Computed values

| Compound | Space group | Functional | Shear modulus [GPa] | Young's modulus [GPa] |
|---|---|---|---|---|
| Al2ZrO5 | P-1 | r2SCAN | 75 | 197 |
| BaYCuFeO$_5$ | #99 | r2SCAN+U | 65 | 166 |
| ZnInSbTe | #160 | r2SCAN+rVV10 | 22 | 58 |
| U$_2$OsGa$_3$ | #194 | r2SCAN | 67 | 169 |
| Ag$_2$BiSnO$_6$ | #5 | r2SCAN | 25 | 65 |
| MgGeO$_3$ | #12 | r2SCAN | 80 | 197 |
| Fe2GaO4 | P41 | r2SCAN+U | 75 | 199 |
| SiI3 | R-3 | r2SCAN | 3 | 7 |